DFT results

At the r2SCAN+rVV10 level, a Cl atom (bonded to 3 Pt of the surface) of the adsorbed product of the step BCl3 → BCl2* + Cl* on bare Pt(111) (coverage 0.94 per nm²) (remark: the program warned about the relaxation's electronic state; the product may have lower forms) shows a d_min(Cl_ads–Pt_surf) of 2.46 Å, a length of the longest bond from chlorine to surface platinum of 2.47 Å and a height z (z = 0 at the top heavy atom of the adsorbate-free surface) of 1.8 Å.